{"formula": "ScInGaAlAs₄", "sg": "Pm", "xc": "GW (G0W0 from PBE)", "calculated band gap [eV]": 1.25}